{"formula": "MgY2Sc", "sg": "P4mm", "case": "(110) surface, 14.9 Å film", "xc": "HSE06", "remark": "doubtful: it includes the strain energy of another functional's geometry", "surface energy [J/m2]": 1.00}